Computed values

| compound | case | functional | remark | result |
|---|---|---|---|---|
| NaCl-type ZrAs | at the r2SCAN equilibrium geometry | HSE06 | the lattice has imaginary phonons at 295 K in one or more functionals | ρ₀λ figure of merit in the constant-mean-free-path approximation 10.3 ×10⁻¹⁶ Ω m² |
| a-In-Ga-Zn-O (In:Ga:Zn = 5:1:6) containing an O_i defect | at a site where it rests at charge 0 as a peroxide ion, with O bonded to In at 2.20 Å, In at 2.28 Å, In at 2.55 Å, and O bonded to In at 2.23 Å, In at 2.28 Å, Zn at 2.40 Å | HISS | a learned potential made the glass; not checked against measurements, and a related check on crystals missed; one site in one model; includes a lasting rearrangement of the glass | transition level (0/2-) below Ec 1.21 eV; transition level (0/2-) above Ev 1.89 eV |
| isolated neutral Ge–As atom pair | lowest electronic state found, classical scattering, repulsive part of the potential, vs. center-of-mass energy | scalar-relativistic PBE0 | not checked against measurements | momentum-transfer cross section at 100 eV 3.80 Å²; momentum-transfer cross section at 300 eV 2.39 Å²; momentum-transfer cross section at 1000 eV 1.35 Å²; momentum-transfer cross section at 3000 eV 0.694 Å² |
| F2 on fluorinated α-Al2O3(0001), bridging F density 15.3 × 10¹⁴ cm⁻² | intact molecule, surface coverage 0.73 nm^-2 | RPBE-D3//r²SCAN+rVV10 | not checked against measurements | E_ads (negative for stable adsorption) -0.05 eV |